DFT results

Within r²SCAN+rVV10, an F atom (bonded to Al of the surface) of reacted CF2 (split into CF (on Al and N) and F (on Al)) on clean AlN(10-10) slab (surface coverage 1.08 nm⁻²) (remark: other products may be lower) is found to have a F–Al bond length to the surface of 1.66 angstrom and a height h above the top non-H atom of the adsorbate-free slab of 1.7 angstrom.
Within r²SCAN+rVV10, an F atom (bonded to Al of the surface) of reacted SF4 (split into FS (on Ru), F (on Al) and 2 × F (on Al and Ru)) on bare RuAl(110) (coverage 1.00 per nm²) (remark: other products may be lower) is found to have a F–Al bond length to the surface of 1.75 angstrom and a height h above the top non-H atom of the adsorbate-free slab of 1.5 angstrom.
Within r²SCAN+rVV10, an F atom (bonded to Al of the surface) of reacted F2 (split into 2 × F (on Al)) on a-Al$_{2}$O$_{3}$ (7.2 OH/nm²) (surface coverage 0.90 nm⁻²) (remark: one small patch, and a learned potential made the glass; the surface is metastable, as it has a lower form; other products may be lower) is found to have a F–Al bond length to the surface of 1.66 angstrom and a height h above the top non-H atom of the adsorbate-free slab of 0.6 angstrom.
An F atom (bonded to Al of the surface) of reacted NF3 (split into N (on Al and Ni) and 3 × F (on Al)) on clean NiAl(110) slab (surface coverage 1.08 nm⁻²) was studied in r²SCAN+rVV10 (remark: other products may be lower), where its F–Al bond length to the surface equals 1.67 angstrom and its height h above the top non-H atom of the adsorbate-free slab equals 2.0 angstrom.